DFT results

Calculations on Na2SrGeO4 (Cmc21) with r2SCAN meta-GGA yield a net magnetic moment of 0.0 μB per atom.
With r²SCAN+rVV10, we obtain for AlSiTe (R-3m, no. 166) a net magnetic moment of 0.0 μB per atom.